First-principles data

hydroxyl-terminated hexagonal La₂O₃(0001) with a surface OH density of 10.0 nm⁻², band of the bend of OH bonded to Hf and two La (the 2nd highest in wavenumber of 4 such; one mode per cell) at the reacting site after the step O-HfCl3* + H2O → O-HfCl2(OH)* + HCl (earlier: HfCl4 binds at O-H and loses Cl as HCl), 1.2 nm² supercell by r2SCAN+rVV10 (remark: such values missed their lab check in r2SCAN+rVV10; one of several forms of this termination; the product may have lower forms) => wave number (harmonic) 789 cm-1, harmonic frequency ω of the deuterated analog (D for H) 577 cm-1
substitutional silicon (Si_Hf) near the interface in an amorphous HfO₂-on-InGaZn₄O₇ stack, both layers amorphous, 2.5 Å from interface 1 in a-HfO₂, coordinated by 7 O by HISS (remark: one site in one model; a metastable level in HSE06; includes a wider rearrangement of the stack; involves a charge at which the stack's own anions bond to each other; not converged with the cell's size; the same calculation in HSE06 missed its lab check) => Fermi level above the amorphous InGaZn₄O₇ VBM at which charge states +2 and +1 have equal formation energy 2.39 eV
rutile SnO2 (space group P42/mnm), Pd on Sn's site, charge +1, spin 1/2, about C2v symmetry by PBEsol on HSE06 geometries => total oxygen spin population 0.78 electrons, total palladium spin population 0.24 electrons, total tin spin population -0.02 electrons
amorphous In-Ga-O with In:Ga = 1:2, H that isn't a hydroxyl's at an O vacancy holding one H (charge 0; with one electron trapped on metals) by r²SCAN (remark: not checked against measurements; a learned potential made the glass; such forms are almost never the stable ones; some sites may ionize in a larger cell; some sites have a separate and much higher structure than the next lower charge's) => average isotropic ¹H HFCC for 22 sites 52 MHz, A_iso(¹H) (min. of 22 sites) 4.0 MHz, ¹H Fermi contact hyperfine coupling (highest of 22 sites) 176 MHz, 1σ dispersion in the isotropic part of the ¹H hyperfine tensor over 22 sites 54 MHz, mean isotropic hyperfine coupling constant of ¹H over the 7 sites bonded to 2 Ga 19 MHz, mean isotropic hyperfine coupling constant of ¹H over the 3 sites bonded to 2 In 85 MHz
CH₃ adsorbed on Ru(0001) with an O precoverage of 11.8 nm⁻², 1.02 nm² surface supercell by rev-vdW-DF2 => nearest surface Ru distance from adsorbate C 2.15 Å, intramolecular C–H bond length of the adsorbed species 1.10 Å
Al4Sb3As (space group P-43m), Cr on Al's site, an ordered alloy, in the growth that favours it most, with chemical potentials relative to the elements of -0.13 eV for Cr and -0.31 eV for Al by r2SCAN+rVV10 with HSE06 band edges (remark: not checked against measurements) => formation energy at the VBM for charge state +1 1.20 eV, formation energy at the VBM for charge state 0 1.42 eV, formation energy at the VBM for charge state -1 2.38 eV, formation energy at the VBM for charge state -2 3.92 eV, formation energy for EF in the middle of the band gap 1.42 eV
Cl at an interstitial site in amorphous In-Ga-Zn oxide (In:Ga:Zn = 3:2:1 at. ratio) by HISS (remark: a learned potential made the glass; not checked against measurements; a lower hop is often missed; one hop doesn't show how mobile it is) => standard deviation over sites of the lowest single-hop barrier for Cl migration, charge -1 0.65 eV
monoclinic gallium oxide, substitutional beryllium on the gallium site, tet. Ga site, q = +1, defect conc. 1E20 cm-3, carrier-phonon scattering omitted, cell edges b < c < a by r2SCAN + T-matrix and Boltzmann transport (remark: this method missed its lab check on dopants that give free carriers; the defect's scattering is probably a little low) => lattice contribution to the thermal conductivity parallel to a at room temperature 10.9 W m⁻¹ K⁻¹, κph (∥ b, T = 300 K) 17.0 W m⁻¹ K⁻¹, lattice thermal conductivity perpendicular to the ab plane at room temperature 14.2 W m⁻¹ K⁻¹
β-Si₃N₄(101̄0) (NH₂: 4.5 nm⁻², NH: 4.5 nm⁻²), etch step (*N)3Si(NH2) + HF(g) + HF(g) → (*N)3SiF + HF(g) + NH3(g) (HF replacing NH2, with a second HF as the proton's relay), 1.32 nm² supercell by HSE06-D3(BJ)//r2SCAN+rVV10 with a ωB97M-V cluster correction (remark: not checked against measurements) => energy of the separated products relative to the separated reactants -1.06 eV, reaction energy before product desorption (relative to isolated reactants) -1.83 eV, energy change on desorption of both gaseous product molecules 0.77 eV
coherently strained Si on Si₀.₇₅Ge₀.₂₅(001), Si atom (bonded to 3 Si at 2.36 Å and 1 Ge at 2.40 Å; 4.1 Å from the defect's centre; 7.6 Å into the Si0.75Ge0.25 from the interface) at interstitial H (charge +1; 8.2 Å into the Si0.75Ge0.25 from the interface) in a stack by HSE (remark: one small model of the interface) => ground-state IAO charge of Si 0.02 e
breakup of surface-bound Rh(CH₂CHCH₂)(CO)₂ into adsorbed Rh(CO)₂ and CH₂CHCH₂ fragments on the (111) face of rhodium already carrying 6.0 NH per square nanometer, 1.01 nm² surface supercell by optB88-vdW//rev-vdW-DF2 (remark: the same calculation in rev-vdW-DF2 missed its lab check on clean surfaces' barriers; the layer rearranges into a higher form than its reference, and a lower one may exist; the barrier may be too high, as the path starts above the reactants' lowest state; DFT didn't follow the whole path) => activation energy from the adsorbed reactant 1.33 eV
one Sb interstitial in hydrogenated amorphous silicon carbide, a-SiC:H, at 42% H, mean of per-cell minimum-energy sites by HSE06 on r2SCAN geometries (remark: not checked against measurements; the glass is a bond-switching model) => ε(+/0) − Ev 1.17 eV, ε(0/-) − Ev 2.34 eV